Calculated properties

Task: estimate the ωB97X-D3(BJ) result for the transition state of the gas-phase ligand exchange RhF6 + Ga(CH3)3 → Rh(CH3)F5 + Ga(CH3)2F (quartet path, step 1 of 2).
Answer: Rh-F distance (bond that the reaction breaks) 1.96 Å, Rh-F Mayer bond order (bond that the reaction breaks) 0.50, Ga-C distance (bond that the reaction breaks) 1.94 Å, Ga-C Mayer bond order (bond that the reaction breaks) 1.14, Rh-C distance (bond that the reaction forms) 4.07 Å and Rh-C Mayer bond order (bond that the reaction forms) 0.00